Calculated properties

| formula | space group | system | functional | remark | result |
|---|---|---|---|---|---|
| AlRh | Pm3̄m | one B atom captured by the Al monovacancy | r2SCAN meta-GGA | not checked against measurements | log₁₀ cv for 50% B trapping at 100 °C (cv in vacancies per host atom) -40.0; log₁₀ cv for 50% B trapping at 400 °C (cv in vacancies per host atom) -22.7; log₁₀ cv for 50% B trapping at 800 °C (cv in vacancies per host atom) -14.7 |
| anatase TiO2 with 2 Lu for Ti and 1 O vacancy in 8 formula units | - | lowest arrangement found, stress-free, space group P1, the ideal anatase cell's axes a ≤ b, single domain at 0 K and fixed strain | DFT-LDA | the same calculation in r2SCAN+rVV10 missed its lab check; the anatase cell is probably only metastable; the anatase cell is partly reconstructed | mean static relative permittivity 18.7; static κ along the a axis 15.6; static permittivity εb 20.8; c-axis static dielectric constant 19.7 |